formula & case & method & remark & shortest distance from the molecule's O to the surface's Al [Å] & height of the precursor's Mo above the undisturbed layer's top heavy atom [Å] & net Bader charge of the adsorbed molecule [e] \\
\hline
a-Al₂O₃ with an OH site density of 7.2 sites/nm² & Mo(CO)6 adsorbed on a full inhibitor layer of trimethoxy(phenyl)silane (bound by SiPh(OMe)3 + H* → SiC8H11O2* + CH4O; 1.8 per nm²), less one molecule per cell,, simulation cell cross-section 1.11 nm² & r2SCAN+rVV10 & one patch of a glass that a learned potential made; the slab has a lower form & 2.32 & 0.4 & -0.04 \\